Task: estimate the r²SCAN result for triclinic Cu3VO6 (space group P-1).
Answer: cell volume per atom 11 Å³ per atom

Q: What does r²SCAN give for orthorhombic BaIr5B3 (space group Fmmm)?
A: The cell volume per atom is 15 Å³ per atom.

Task: estimate the r2SCAN+rVV10 result for monoclinic Si4Se9 (space group P2_1).
Answer: cell volume per atom 28 Å³ per atom

Q: What does r2SCAN+rVV10 give for trigonal AgZn3ScSe5 (space group P3m1)?
A: The cell volume per atom is 22 Å³ per atom.

Q: What does r2SCAN+U give for BaNi4O8 (space group P-3m1)?
A: The cell volume per atom is 13 Å³ per atom.

Q: What does r²SCAN give for Sc4ZrN2 (space group I4/mmm)?
A: The cell volume per atom is 17 Å³ per atom.

Q: What does HSE06 give for trigonal ZnMnO2 (space group P3m1)?
A: The cell volume per atom is 13 Å³ per atom.

Task: estimate the r2SCAN+rVV10 result for FeGa2S5 (space group Pnnm).
Answer: cell volume per atom 19 Å³ per atom

Task: estimate the r2SCAN+rVV10 result for TaCo2As3 (space group Cmcm).
Answer: cell volume per atom 14 Å³ per atom

Q: What does r²SCAN give for rhombohedral YIn3N4 (space group R3m)?
A: The cell volume per atom is 16 Å³ per atom.

Q: What does r²SCAN give for hexagonal Sr3RuSb3 (space group P6_3/mcm)?
A: The cell volume per atom is 33 Å³ per atom.

Task: estimate the r²SCAN result for ClF5 (space group Cmc21).
Answer: cell volume per atom 15 Å³ per atom

Q: What does r2SCAN+rVV10 give for tetragonal AgNbSiS4 (space group P4_122)?
A: The cell volume per atom is 19 Å³ per atom.

Task: estimate the r2SCAN+rVV10 result for triclinic GaCrGeS5 (space group P-1).
Answer: cell volume per atom 20 Å³ per atom

Q: What does r2SCAN+U+rVV10 give for Cu2CoSbO5 (space group P21/c)?
A: The cell volume per atom is 12 Å³ per atom.

Task: estimate the r²SCAN result for monoclinic Li2Ti3VN6 (space group C2/m).
Answer: cell volume per atom 9 Å³ per atom

Q: What does r2SCAN+rVV10 give for Mn3N4 (space group P-3m1)?
A: The cell volume per atom is 11 Å³ per atom.

Q: What does r²SCAN give for trigonal Mg2Ti3 (space group P-3m1)?
A: The cell volume per atom is 19 Å³ per atom.

Q: What does r2SCAN+rVV10 give for monoclinic CoGaNbS5 (space group P2_1/m)?
A: The cell volume per atom is 19 Å³ per atom.

Q: What does r²SCAN give for trigonal Nb5N4 (space group P31m)?
A: The cell volume per atom is 12 Å³ per atom.

Task: estimate the r²SCAN result for Li2Cu2O3 (space group P21/m).
Answer: cell volume per atom 10 Å³ per atom

Task: estimate the r²SCAN result for monoclinic IrBiSb (space group P2_1/c).
Answer: cell volume per atom 24 Å³ per atom

Q: What does r2SCAN+rVV10 give for trigonal Ag4PtSe3 (space group P3)?
A: The cell volume per atom is 20 Å³ per atom.

Q: What does r²SCAN give for orthorhombic ZrGe7 (space group Cmcm)?
A: The cell volume per atom is 21 Å³ per atom.